Computed values

Cl/W(110) at a coverage of 10.6 atoms/nm², recoil ejection of WCl from the surface, kick along the outward normal to the group WCl as a whole, which has 10 W-W bonds to the surface and whose W lies 2.38 Å below the highest atom, 0.85 nm² cell at 0 K, one trajectory after a recoil of 10.86 eV | r²SCAN molecular dynamics | force pulling the WCl back (at 181.91 fs): -1.42 eV/Å | force pulling the WCl back (at 217.63 fs): 0.68 eV/Å | force pulling the WCl back (at 257.82 fs): 1.59 eV/Å | force pulling the WCl back (at 311.41 fs): 1.59 eV/Å